At the HSE06@PBE level, monoclinic Ge₃SSeTe(010) surface (space group Cm) (10.0 Å slab) shows a VBM depth below vacuum of 5.2 eV. According to DFT (PBEsol), rhombohedral ordered PbSe₀.₅Te₀.₅(11-20) surface (space group R-3m) (9.0 Å slab) has a specific surface energy of 0.4 J/m2.